gaseous W(CO)5(CNMe), name: pentacarbonyl(methyl isocyanide)tungsten / binary-encounter-Bethe (BEB) theory on G0W0 levels//ωB97X-D3(BJ) (remark: not checked against measurements) / k_ion (Maxwellian electrons, kBT = 2 eV) 1.6e-15 m³/s / k_ion (Maxwellian electrons, kBT = 3 eV) 8.7e-15 m³/s / k_ion (Maxwellian electrons, kBT = 5 eV) 4.3e-14 m³/s / k_ion (Maxwellian electrons, kBT = 10 eV) 2e-13 m³/s